Simulation summary

The reaction Si2H6(g) → SiH3* + SiH3* (dissociative adsorption) at the two atoms of one dimer (bare Si and bare Si) on otherwise Br-passivated Si(001)-2×1 surface (surface supercell of 2.36 nm²) was studied in rev-vdW-DF2//r²SCAN+rVV10 (remark: not checked against measurements), where its adsorption energy prior to reaction, negative for binding equals -0.57 eV and its overall reaction energy, from the separated reactants to the product equals -2.30 eV.
The etch step (*O)2SiF2 + HCl(g) → (*O)SiClF2 + *OH (HCl breaking the Si-O back bond) on amorphous SiO₂ surface bearing 4.1 OH per square nanometre (initial Si site coordination: 2 F at 1.58/1.58 Å + 2 O at 1.59/1.61 Å, A_cell = 1.45 nm²) was studied in ωB97M-V//r²SCAN+rVV10 (remark: not checked against measurements; one patch of a glass that a learned potential made; one site of one small amorphous model; the reference surface relaxed to a lower form; the surface is metastable, as it has a lower form), where its pre-reaction adsorption energy, negative for a bound state equals -0.31 eV, its reaction energy ΔEr from the isolated reactants to the product equals 0.26 eV and its reaction energy from the separated reactants to the product, at the best site found equals 0.04 eV.